Simulation summary

amorphous In-Ga oxide (In:Ga = 3:1), O atom (bonded to 2 In and 2 Ga; 2.28 Å from the defect) at an O vacancy (charge +2; the missing O was bonded to 3 In and 1 Ga; nearest metals In at 2.2 Å, Ga at 2.2 Å, In at 2.3 Å, In at 2.5 Å and In at 3.3 Å)
functional: LAK on r2SCAN geometries
remark: such values missed their lab check; a learned potential made the glass; the structure isn't a minimum in HSE06
NQCC C_Q for ¹⁷O: 2.08 MHz

amorphous indium-zinc oxide (1:1 In:Zn), O atom (bonded to 1 In and 3 Zn; 3.65 Å from the defect) at interstitial H (charge -1; as H on metal; nearest metals Zn at 1.7 Å, Zn at 1.7 Å, Zn at 2.1 Å, In at 3.4 Å and Zn at 3.5 Å)
functional: LAK on r2SCAN geometries
remark: such values missed their lab check; a learned potential made the glass; usually not the lowest form at this charge; includes a lasting rearrangement of the glass
NQCC C_Q for ¹⁷O: 1.55 MHz

non-crystalline In–Ga–Zn oxide with [In]:[Ga]:[Zn] = 3:1:1, O atom (bonded to 3 In and 1 Zn at 2.03 to 2.26 Å), defect-free, quenched sample 6
functional: HSE06 on r2SCAN geometries
remark: such values missed their lab check; a learned potential made the glass
NQCC C_Q for ¹⁷O: 2.64 MHz

amorphous indium-zinc oxide (2:1 In:Zn), O atom (bonded to 3 In and 2 Zn at 2.18 to 2.35 Å), defect-free, quenched sample 5
functional: r2SCAN
remark: such values missed their lab check; a learned potential made the glass
NQCC C_Q for ¹⁷O: 2.24 MHz
quadrupolar asymmetry: 0.38